{"formula": "ZnBeSe2", "sg": "P-4m2", "case": "uniaxial strain ε = +2% along [001]", "xc": "CHGNet 0.3.0 (machine-learned potential)", "atomic volume [Å^3/atom]": 20.1}